DFT results

According to DFT-PBE, LiCu2Si (space group Fm-3m, #225) has a crystal density of 5.63 g/cm^3, an energy relative to competing phases of -48 meV atom⁻¹, an atomization energy per atom of 3.53 eV per atom and a DOS at EF of 0.23 per eV per atom.